Computed values

At the PBE0-D3(BJ)//ωB97X-D3(BJ) level, the gas-phase dissociative ionization e⁻ + AsH(SiH3) → As(SiH3) + H⁺ + 2 e⁻ (remark: not checked against measurements) shows a thermodynamic energy threshold E_thr at 0 K of 16.50 eV. At the B2GP-PLYP-D3(BJ)//ωB97X-D3(BJ) level, the gas-phase dissociative ionization e⁻ + AlH(NMe2)2 → Al(NMe2)2 + H⁺ + 2 e⁻ (remark: not checked against measurements) shows a thermodynamic energy threshold E_thr at 0 K of 17.21 eV. At the CCSD(T)//ωB97X-D3(BJ) level, the gas-phase ion-pair formation e⁻ + PCl2(OEt) → PCl(OEt)⁺ + Cl⁻ + e⁻ (remark: not checked against measurements) shows a thermodynamic energy threshold E_thr at 0 K of 7.34 eV. At the PBE0-D3(BJ)//ωB97X-D3(BJ) level, the gas-phase dissociative electron attachment e⁻ + AlMe3(AsH3) → AlMe3⁻ + AsH3 (remark: not checked against measurements) shows a thermodynamic energy threshold E_thr at 0 K of 0.38 eV. At the PBE0-D3(BJ)//ωB97X-D3(BJ) level, ion-pair production in the gas phase (e + CuFCl → CuCl⁺ + F⁻ + e) (remark: not checked against measurements) shows a thermodynamic energy threshold E_thr at 0 K of 10.07 eV. At the ωB97M-V//ωB97X-D3(BJ) level, the H⁺ + SiHNH + 2e⁻ channel in electron ionization of gaseous SiH2=NH (parent molecule: silanimine) (remark: not checked against measurements) shows a thermodynamic energy threshold E_thr at 0 K of 16.86 eV. According to PBE0-D3(BJ)//ωB97X-D3(BJ), the reaction SeBr3(g) + e⁻ → SeBr2⁻(g) + Br(g) (remark: not checked against measurements) has a thermodynamic energy threshold E_thr at 0 K of -1.61 eV. At the PBE0-D3(BJ)//ωB97X-D3(BJ) level, the gas-phase dissociative electron attachment e⁻ + SeEtF → SeF⁻ + C2H5 (remark: not checked against measurements) shows a thermodynamic energy threshold E_thr at 0 K of 0.48 eV. According to CCSD(T)//ωB97X-D3(BJ), H⁻ formation from gaseous RuO2H2 by electron-induced ion-pair dissociation, leaving a rearranged RuO2H⁺ fragment (remark: not checked against measurements; some of this molecule's thresholds have a large triples correction) has a thermodynamic energy threshold E_thr at 0 K of 11.49 eV. At the PBE0-D3(BJ)//ωB97X-D3(BJ) level, the process TiHCl2(g) + e⁻ → TiHCl(g) + Cl⁺(g) + 2e⁻ (remark: not checked against measurements) shows a thermodynamic energy threshold E_thr at 0 K of 17.59 eV. At the B2GP-PLYP-D3(BJ)//ωB97X-D3(BJ) level, dissociative ionization of gaseous PH2(SH) by electron impact to give PH2 + SH⁺ + 2 e⁻ (remark: not checked against measurements) shows a thermodynamic energy threshold E_thr at 0 K of 13.00 eV. At the ωB97M-V//ωB97X-D3(BJ) level, the electron-induced breakup of a free TiCl3(NSi2H6) molecule into structurally rearranged TiCl2(NSi2H6)⁺, a neutral chlorine atom and 2 outgoing electrons (remark: not checked against measurements) shows a thermodynamic energy threshold E_thr at 0 K of 11.36 eV. At the B2GP-PLYP-D3(BJ)//ωB97X-D3(BJ) level, the gas-phase dissociative ionization e⁻ + Ti(iPr)Cl3 → Ti(iPr)Cl2⁺ + Cl + 2 e⁻ (remark: not checked against measurements) shows a thermodynamic energy threshold E_thr at 0 K of 11.72 eV. At the B2GP-PLYP-D3(BJ)//ωB97X-D3(BJ) level, the gas-phase dissociative electron attachment e⁻ + SnCl3(SMe) → SnCl3⁻ + SMe (remark: not checked against measurements) shows a thermodynamic energy threshold E_thr at 0 K of -1.38 eV. According to PBE0-D3(BJ)//ωB97X-D3(BJ), the gas-phase dissociative electron attachment e⁻ + HF → F + H⁻ (remark: not checked against measurements) has a thermodynamic energy threshold E_thr at 0 K of 5.04 eV. At the B2GP-PLYP-D3(BJ)//ωB97X-D3(BJ) level, the gas-phase dissociative electron attachment e⁻ + BCl2(OPh) → BCl2⁻ + OPh (remark: not checked against measurements; spin-contaminated) shows a thermodynamic energy threshold E_thr at 0 K of 3.86 eV. At the B2GP-PLYP-D3(BJ)//ωB97X-D3(BJ) level, the gas-phase ion-pair formation e⁻ + Hf(tBu)(OMe)3 → Hf(OMe)3⁺ + tBu⁻ + e⁻ (remark: not checked against measurements) shows a thermodynamic energy threshold E_thr at 0 K of 9.00 eV. According to PBE0-D3(BJ)//ωB97X-D3(BJ), the gas-phase dissociative ionization e⁻ + CH2NMe2 → MeN=CH2 + CH3⁺ + 2 e⁻ (parent molecule: dimethylaminomethyl radical) (remark: not checked against measurements) has a thermodynamic energy threshold E_thr at 0 K of 11.00 eV. At the B2GP-PLYP-D3(BJ)//ωB97X-D3(BJ) level, the gas-phase ion-pair formation e⁻ + TiCpH3 → TiCpH2⁺ (rearranged) + H⁻ + e⁻ (remark: not checked against measurements) shows a thermodynamic energy threshold E_thr at 0 K of 8.23 eV. At the B2GP-PLYP-D3(BJ)//ωB97X-D3(BJ) level, the gas-phase ion-pair formation e⁻ + Y(OMe) → Y⁺ + OCH3⁻ + e⁻ (remark: not checked against measurements; a ground state's spin is unsure) shows a thermodynamic energy threshold E_thr at 0 K of 9.89 eV. At the r²SCAN-D4//ωB97X-D3(BJ) level, the process GaH2(AsH3)(g) + e⁻ → GaH(AsH3)(g) + H⁺(g) + 2e⁻ (remark: not checked against measurements) shows a thermodynamic energy threshold E_thr at 0 K of 15.65 eV. According to CCSD(T)//ωB97X-D3(BJ), the gas-phase dissociative electron attachment e⁻ + SbCl2I → SbClI + Cl⁻ (remark: not checked against measurements) has a thermodynamic energy threshold E_thr at 0 K of -0.27 eV. According to ωB97M-V//ωB97X-D3(BJ), the gas-phase dissociative ionization e⁻ + GaF3(thf) → GaF2(thf)⁺ + F + 2 e⁻ (thf: tetrahydrofuran) (remark: not checked against measurements) has a thermodynamic energy threshold E_thr at 0 K of 12.34 eV. According to ωB97M-V//ωB97X-D3(BJ), the gas-phase dissociative ionization e⁻ + Rh(hfac)(C2H4) → Rh(C2H4)⁺ + hfac + 2 e⁻ (hfac: hexafluoroacetylacetonato) (remark: not checked against measurements) has a thermodynamic energy threshold E_thr at 0 K of 10.72 eV. At the CCSD(T)//ωB97X-D3(BJ) level, the gas-phase dissociative ionization e⁻ + SnMe2Et → SnMe2⁺ + C2H5 + 2 e⁻ (remark: not checked against measurements) shows a thermodynamic energy threshold E_thr at 0 K of 9.25 eV. At the ωB97M-V//ωB97X-D3(BJ) level, the reaction RhHCl(g) + e⁻ → RhCl⁻(g) + H(g) (remark: not checked against measurements; spin-contaminated) shows a thermodynamic energy threshold E_thr at 0 K of 0.95 eV. According to B2GP-PLYP-D3(BJ)//ωB97X-D3(BJ), the gas-phase dissociative electron attachment e⁻ + Ir(C5Me5)(C2H4) → Ir(C2H4)⁻ + C5Me5 (remark: not checked against measurements; a ground state's spin is unsure) has a thermodynamic energy threshold E_thr at 0 K of 3.95 eV. According to B2GP-PLYP-D3(BJ)//ωB97X-D3(BJ), ion-pair production in the gas phase (e + GeI4 → GeI3⁺ + I⁻ + e) (remark: not checked against measurements) has a thermodynamic energy threshold E_thr at 0 K of 6.94 eV. According to PBE0-D3(BJ)//ωB97X-D3(BJ), the gas-phase ion-pair formation e⁻ + MoCl3(NMe2) → MoCl3⁻ + NMe2⁺ + e⁻ (remark: not checked against measurements; a ground state's spin is unsure; the ion is taken intact, though it has a lower isomer) has a thermodynamic energy threshold E_thr at 0 K of 9.09 eV. At the B2GP-PLYP-D3(BJ)//ωB97X-D3(BJ) level, the gas-phase dissociative ionization e⁻ + AlMe2Br → AlMe2 + Br⁺ + 2 e⁻ (remark: not checked against measurements) shows a thermodynamic energy threshold E_thr at 0 K of 16.21 eV. According to PBE0-D3(BJ)//ωB97X-D3(BJ), the gas-phase ion-pair formation e⁻ + Se(iPr)2 → Se(iPr)⁻ + iPr⁺ + e⁻ (remark: not checked against measurements) has a thermodynamic energy threshold E_thr at 0 K of 8.04 eV. According to B2GP-PLYP-D3(BJ)//ωB97X-D3(BJ), the gas-phase dissociative electron attachment e⁻ + AlH(NMe2)2 → AlH(NMe2) + NMe2⁻ (remark: not checked against measurements) has a thermodynamic energy threshold E_thr at 0 K of 3.44 eV.